| Crystal | Symmetry | Case | Functional | Electronic DOS in a window of about ±0.4 eV centered on the Fermi energy [states/eV per atom] |
|---|---|---|---|---|
| Sr3ScIn12 | P4/mmm | neutral Sr interstitial, 32-atom cell | r2SCAN+SOC | 0.480 |